Computed values

rev-vdW-DF2 run on substitutional Sb at the Mo site 0.6 Å below the Si-terminated Mo₃Si(110) surface, off-site relaxation of Sb (remark: this method missed its lab check on pure metals) finished: E_form(Sb_Mo) with respect to SbH₃(g) − 3/2 H₂(g) and solid Mo = -0.93 eV, ΔE_seg (this site minus the equivalent site at 4.1 Å depth) = -2.50 eV
BEEF-vdW on rescaled rev-vdW-DF2 geometries run on Sb_Co in CoAl(110) (Al/Co-terminated, site depth 4.1 Å) (remark: the same calculation in rev-vdW-DF2 missed its lab check on pure metals) finished: E_f(Sb_Co) vs. SbH₃(g) − 3/2 H₂(g) and FM solid Co = 3.17 eV